r2SCAN+rVV10 gives the (0001) surface plane of CdSn23O36 in P1, No. 1 an E_surf of 0.12 J m-2. r2SCAN+rVV10 gives the (31-1) surface of Ta3O6N in Cc an E_surf of 1.37 J m-2.